Computed values

- interstitial H in amorphous In-W oxide (In:W = 14:1), mean over sites: DD-PBE0 (remark: a learned potential made the glass; leaves out levels buried in the valence band, so may be too shallow) ε_occ(H) − E_CBM, q = -1 -2.47 eV